1. Ba3SrCuO5 [Imm2]: r2SCAN meta-GGA total magnetic moment per atom 0.00 Bohr magnetons per atom
2. K2SO4 [P-3m1]: r2SCAN meta-GGA total magnetic moment per atom 0.00 Bohr magnetons per atom